Calculated properties

Calculations on a gain peak (mostly the symmetric C-H stretch of CH3 bonded to Ru) in the infrared difference spectrum (after less before, reacting groups only, field normal to the surface, 20 cm-1 line width) of the step InMe3 → InMe2* + Me* on Ru(0001), with a quarter layer of O in hcp hollows (2×2) (cell area 1.0 nm²) with r2SCAN+rVV10 (remark: not checked against measurements; the product may have lower forms) yield an increase in IIR per cell, reported as one line of the same peak amplitude of 16 km/mol.

Calculations on a gain peak (mostly the O-H stretch of OH bonded to Si) in the infrared difference spectrum (after less before, reacting groups only, field normal to the surface, 20 cm-1 line width) of the step Y-O-H* + HfCl4 → Y-O-HfCl3* + HCl (earlier: YCp3 binds at O-H and loses Cp as CpH, then H2O replaces the grafted group's Cp with OH, releasing CpH (twice)) on (101) surface of α-cristobalite SiO2 with 4.9 Q³ silanols/nm² (cell area 1.6 nm²) with r2SCAN+rVV10 (remark: not checked against measurements; one OH had gained or lost an atom beforehand, which the equation doesn't show; noisy force constants; the product may have lower forms) yield an increase in IIR per cell, reported as one line of the same peak amplitude of 38 km/mol.

Calculations on a gain peak (mostly the O-H stretch of hydrogen-bonded OH bonded to Ga and In) in the infrared difference spectrum (after less before, reacting groups only, field normal to the surface, 20 cm-1 line width) of the step O-H* + AlMe3 → O-AlMe2* + CH4 on amorphous InGaZnO4 with 6.9 OH/nm² (cell area 1.2 nm²) with r2SCAN+rVV10 (remark: not checked against measurements; one small patch, and a learned potential made the glass; the product may have lower forms) yield an increase in IIR per cell, reported as one line of the same peak amplitude of 9.8 km/mol.

Calculations on a gain peak (mostly the Si-H stretch of SiH bonded to three Si; the higher in wavenumber of 2 such) in the infrared difference spectrum (after less before, reacting groups only, field normal to the surface, 20 cm-1 line width) of the step Si-H* + SiMe3(NMe2) → Si-SiMe3* + HNMe2 on Si(111), with one H on each top Si atom (1.2 nm² cell) with r2SCAN+rVV10 (remark: not checked against measurements; the product may have lower forms) yield an increase in IIR per cell, reported as one line of the same peak amplitude of 27 km/mol.

Calculations on a gain peak (mostly the rock of CH3 bonded to N; the 2nd highest in wavenumber of 3 such) in the infrared difference spectrum (after less before, reacting groups only, field normal to the surface, 20 cm-1 line width) of the step Si-H* + Hf(NMe2)4 → Si-Hf(NMe2)3* + HNMe2 on hydrogen-terminated Si-face 4H-SiC(0001) surface (one H on each surface Si) (cell area 1.0 nm²) with r2SCAN+rVV10 (remark: not checked against measurements; the product may have lower forms) yield an increase in IIR per cell, reported as one line of the same peak amplitude of 8.7 km/mol.

Calculations on a gain peak (mostly the antisymmetric C-H stretch of CH3 bonded to C) in the infrared difference spectrum (after less before, reacting groups only, field normal to the surface, 20 cm-1 line width) of the step Ge-H* + Hf(NEtMe)4 → Ge-Hf(NEtMe)3* + HNEtMe on Ge(100)-(2×1) with the dangling bond of each dimer atom saturated by H (cell area 1.3 nm²) with r2SCAN+rVV10 (remark: not checked against measurements; the product may have lower forms) yield an increase in IIR per cell, reported as one line of the same peak amplitude of 20 km/mol.

With r2SCAN+rVV10, we obtain for a gain peak (mostly the symmetric N-H stretch of weakly hydrogen-bonded NH2 bonded to two Hf) in the infrared difference spectrum (after less before, reacting groups only, field normal to the surface, 20 cm-1 line width) of the step N-H* + MoO2Cl2 → N-MoO2Cl* + HCl on aminated m-HfO2(001) (bridging NH2: 3.8 nm⁻², bridging OH: 3.8 nm⁻²) (cell area 1.1 nm²) (remark: not checked against measurements; the product may have lower forms) an increase in IIR per cell, reported as one line of the same peak amplitude of 9.5 km/mol.

Calculations on a gain peak (mostly the antisymmetric deformation of CH3 bonded to Al) in the infrared difference spectrum (after less before, reacting groups only, field normal to the surface, 20 cm-1 line width) of the step AlMe3 → AlMe2* + Me* on Mo(110) (clean) (cell area 1.1 nm²) with r2SCAN+rVV10 (remark: not checked against measurements; the product may have lower forms) yield an increase in IIR per cell, reported as one line of the same peak amplitude of 3.0 km/mol.